Computed values

Task: estimate the HSE06 result for an O vacancy with added 2 H near the interface of amorphous Al2O3 on amorphous In3GaZn2O8 (2.6 Å into the amorphous In3GaZn2O8 from interface 1) (remark: one site in one model; one charge is only metastable; the glass itself may hold the carrier; the passivant doesn't stay bonded at the defect; the defect moves or rebonds away from this site; includes a wider rearrangement of the stack; an unsure charge correction; this method missed its lab check).
Answer: thermodynamic transition level ε(+4/+3) relative to the valence band maximum of amorphous In3GaZn2O8 2.31 eV

Task: estimate the r²SCAN result for near-interfacial V_O defect with one N atom added, a-HfO2 on a-In3GaZn2O8 (0.1 Å into the amorphous HfO2 from interface 1) (remark: one site in one model; includes a wider rearrangement of the stack; the same calculation in HSE06 missed its lab check).
Answer: thermodynamic transition level ε(+4/+1) relative to the valence band maximum of amorphous In3GaZn2O8 0.64 eV